DFT results

With r2SCAN meta-GGA, we obtain for C4 Ta1 Ti2 V1 (P63/mmc) a net magnetization of 0.0 μB/atom.
Calculations on Dy1 Er1 Ni3 O1 P3 (P4/nmm) with r2SCAN meta-GGA yield a crystallographic density Dx of 8.07 g cm⁻³, an energy relative to the most stable decomposition products of 21 meV/atom and a D(EF) of 0.44 per eV per atom.
Calculations on the (102) facet of Bi2 Li1 Y1 (P4/nmm) with r2SCAN meta-GGA yield an E_vac − EF of 3.9 eV.
With r2SCAN meta-GGA, we obtain for Li3 Ni7 O11 Ti1 (P1) a shear modulus of 97 GPa and an E-modulus of 245 GPa.
Calculations on Al4 N4 O1 Zn1 (P63mc) with Boltzmann equation in r2SCAN yield a ratio of coherence conductivity κc to total lattice thermal conductivity κL at room temperature (BTE with the r2SCAN functional) of 0.00 %, a lattice thermal conductivity anisotropy ratio κ_max/κ_min at room temperature (BTE, r2SCAN) of 2.38, a lowest principal lattice thermal conductivity at room temperature from the phonon Boltzmann equation with r2SCAN force constants of 35.74 W/m-K, an average relative linewidth ⟨Γ/ω⟩ at room temperature from the r2SCAN phonon Boltzmann equation of 0.40 %, an average lattice thermal conductivity at room temperature from the Boltzmann transport equation with r2SCAN of 68.63 W/m-K and a phonon thermal conductivity for 20 nm grains at room temperature calculated with r2SCAN of 15.4 W/m-K.
Calculations on BaPd5Sb4 (I-4) with r2SCAN meta-GGA yield a calculated VBM–CBM gap of 0.0 eV.
With r2SCAN meta-GGA, we obtain for N2 Sr2 Y1 (Pmmn) a crystallographic density Dx of 4.26 g cm⁻³, an energy relative to the most stable decomposition products of 106 meV/atom, an atomisation energy per atom of 4.55 eV per atom and a D(EF) of 0.16 per eV per atom.
Calculations on Li4 Lu1 Mg1 P3 (R3m) with HSE06 with spin-orbit coupling where it matters, at 300 K yield a conduction-band DOS effective mass from HSE06 of 1.70 m₀.